[rev-vdW-DF2//r2SCAN+rVV10] hydroxylated monoclinic HfO₂(1̄11) surface with 2.3 terminal and 2.3 bridging OH groups per nm², bis(ethylcyclopentadienyl)ruthenium adsorbed on a full inhibitor layer of (dimethylamino)trimethylsilane (bound by SiMe3(NMe2) + H* → SiC3H9* + C2H7N; 3.1 per nm²), 1.31 nm² periodic slab model (remark: not checked against measurements; crowded by its periodic images): molecular ΔE_ads (negative for binding) = -0.57 eV
[transition-state theory on r2SCAN+rVV10] Si₀.₅Ge₀.₅(100)(2×1) at 1 ML H coverage (one H on each dimer atom), reaction Ge-H* + Si3H8 → Ge-SiH2(SiH3)* + SiH4, cell footprint 1.22 nm², gas pressure set to 10 Pa (remark: this method missed its lab check on sticking probabilities; one random arrangement of the alloy; with estimated vibrations): log10(net TOF / s⁻¹) at 150 °C, without competing reactions = -20.0, log10(net TOF / s⁻¹) at 250 °C, without competing reactions = -16.3, log10(net TOF / s⁻¹) at 350 °C, without competing reactions = -13.7, log10(net TOF / s⁻¹) at 450 °C, without competing reactions = -11.8
[optB88-vdW//r2SCAN+rVV10] bare Rh(111), reaction [C6H6N]* + Ru(tmm)(CO)3 → [C6H6N]Ru(tmm)(CO)2* + CO (Ru(tmm)(CO)3 = tricarbonyl(trimethylenemethane)ruthenium) at a full inhibitor layer of aniline (bound by aniline → C6H6N* + ½ H2; 3.0 per nm²), less one molecule per cell,, 0.99 nm² cell (remark: not checked against measurements; its electronic state is in doubt; r2SCAN+rVV10's magnetism here may be an artefact): reaction energy from the separated reactants to the adsorbed products = -1.52 eV, overall reaction energy, separated reactants to separated products = 0.12 eV
[transition-state theory on rev-vdW-DF2//r2SCAN+rVV10] amorphous Si₃N₄ surface with 4.3 NH₂ nm⁻² and 4.3 NH nm⁻², tetrakis(dimethylamido)hafnium adsorbed on a full inhibitor layer of 1,2-ethanedithiol (bound by ethanedithiol + NH2* → C2H5S2* + NH3; 3.4 per nm²), less one molecule per cell,, 1.16 nm² periodic slab model (remark: not checked against measurements; one patch of a glass that a learned potential made; the reference layer relaxed to a lower form; the slab has a lower form; with estimated vibrations): log10 k_des (k_des in s⁻¹) for desorption of the intact molecule at 150 °C = 11.8
[r2SCAN+rVV10] amorphous Ta2O5 with 4.7 OH per nm², carrying the product of O-H* + Ru(acac)2(CO)2 → O-Ru(acac)(CO)2* + Hacac, reaction Ru(acac)(CO)2* + H2 → RuH(CO)2* + Hacac, 1.27 nm² periodic slab model (remark: one patch of a glass that a learned potential made; the precursor's own reaction is doubtful; the reference surface relaxed to a lower form; the slab has a lower form): final-state (FS) bond length of the new Ru–H bond = 1.55 angstrom
[transition-state theory on r2SCAN+rVV10] clean Cu(111), reaction [C4H7O2]* + HfCl4 → Cl* + [C4H7O2]HfCl3* at a full inhibitor layer of butanoic acid (bound by nPrCOOH → C4H7O2* + ½ H2; 6.1 per nm²), cell footprint 1.48 nm², gas pressure set to 10 Pa (remark: not checked against measurements; from a constrained structure, not a true saddle; the top may be a constrained point on the way into the layer; with estimated vibrations): Ea(from adsorbed state, 250 °C) in the Arrhenius rate law = 1.39 eV, base-10 logarithm of the Arrhenius A factor for reaction from the adsorbed precursor state in s⁻¹ at 250 °C = 12.7, log10 of the surface reaction rate constant relative to the adsorbed state, k in s⁻¹, T = 250 °C = -0.7, log10 of the rate constant of the reverse reaction in s⁻¹ at 250 °C = 2.4, log10 of the gross forward rate per site in s⁻¹ at 250 °C, not corrected for the reverse reaction = -10.7
[transition-state theory on HSE06-D3(BJ)//r2SCAN+rVV10] amorphous MoO₃ with an OH density of 4.1 nm⁻², as a model of native Mo oxide, bis(ethylcyclopentadienyl)ruthenium adsorbed on a full inhibitor layer of aniline (bound by aniline + OH* → C6H6N* + H2O; 2.7 per nm²), less one molecule per cell,, cell footprint 1.46 nm², gas pressure set to 10 Pa (remark: not checked against measurements; one patch of a glass that a learned potential made; with estimated vibrations): log10 of the equilibrium fractional coverage by the intact molecule at 250 °C, ignoring reactions = -4.7
[r2SCAN+rVV10] hydroxyl-covered wurtzite ZnO(0001) (bridging OH coverage 5.6 nm⁻²), reaction MoF6 → MoF5* + F*, 1.08 nm² periodic slab model (remark: this method missed its lab check on barriers; other bonds change too; the polar slab has an unscreened field): apparent barrier (transition state vs. separated reactants) = -3.10 eV
[transition-state theory on r2SCAN+rVV10] clean W(110), reaction C6H5S* + H2O → PhSH + OH* at a full inhibitor layer of benzenethiol (bound by PhSH → C6H5S* + ½ H2; 2.0 per nm²), cell footprint 1.48 nm², gas pressure set to 10 Pa (remark: this method missed its lab check on layers' densities and losses): log10(k_des/s⁻¹) of the gaseous product at 250 °C = -10.3, log10 of the reactive uptake coefficient at 250 °C = -31.8
[RPBE//r2SCAN+rVV10] bare TiN(100), reaction MoO2(acac)2 → C10H13MoO6* + H* (by C-H scission, on the surface's metal atoms; MoO2(acac)2 = bis(acetylacetonato)dioxomolybdenum), 1.78 nm² cell (remark: r2SCAN+rVV10 missed its lab check on barriers; crowded by its periodic images; the adsorbed molecule has a nearly broken bond): ETS − EIS, with the adsorbed state as initial state (IS) = 1.56 eV
[optB88-vdW//r2SCAN+rVV10] a-Al₂O₃ with a surface OH coverage of 7.2 per nm², Mo(CO)6 adsorbed on a full inhibitor layer of octylphosphonic acid (bound by OctPO3H2 → OctPO3H2*; 4.5 per nm²), less one molecule per cell,, 1.11 nm² periodic slab model (remark: not checked against measurements; one patch of a glass that a learned potential made; the reference layer relaxed to a lower form; the slab has a lower form): molecular ΔE_ads (negative for binding) = -0.84 eV
[transition-state theory on rev-vdW-DF2//r2SCAN+rVV10] a-SiO₂ with a surface OH coverage of 4.1 per nm², TiI4 adsorbed on a full inhibitor layer of (dimethylamino)trimethylsilane (bound by SiMe3(NMe2) + H* → SiC3H9* + C2H7N; 2.8 per nm²), cell footprint 1.45 nm², gas pressure set to 10 Pa (remark: not checked against measurements; one patch of a glass that a learned potential made; the slab has a lower form; with estimated vibrations): log10 of the equilibrium fractional coverage by the intact molecule at 400 °C, ignoring reactions = -11.4